DFT results

formula, space group, case, lab value, method, remark, calculated energy gap [eV]
inverse spinel ferroferric oxide, -, -, -, LDA, -, 0.0
La2PbSnO6, R-3, -, -, HSE06, -, 3.4
KTlHfF6, P312, -, -, HSE06, -, 6.1
Li2TaNbO6, Amm2, +1% biaxial strain in the (001) plane, -, PBEsol, -, 3.5
SbN9, R-3, -, -, ωB97X, -, 8.1
Ti2CSb, P63/mmc, -, -, HSE06, -, 0.0
hafnium germanate (HfGeO4), I-4m2, -, -, LMBJ, -, 4.8
MgP2, Pna21, -, -, PBEsol, -, 1.2
Hf2WSSe5, P3m1, -, -, HSE06, -, 0.0
ScGe2InSe5, P3m1, on the lattice of ScGe2BiSe5, -, TASK, -, 0.0
Hg3Zn3Se4Te2, Cm, -, -, TASK, -, 0.8
germanium selenide (GeSe), I4/mmm, at 2 GPa, GeSe (Pnma) at ambient pressure: band gap 1.08 eV (indirect), HSEsol, -, 0.0
Pt3C, R-3c, -, -, r2SCAN, -, 0.0
Li3AgGe2O6, P21, -, -, PBEsol, -, 1.2
NaLi3B2F10, C2/m, "+1% biaxial strain in the (001) plane, other dimensions held", -, evGW0@r2SCAN, -, 12.6
YSc3C2Se2, P3m1, on the lattice of YSc3C2S2, -, HISS, doubtful, 0.3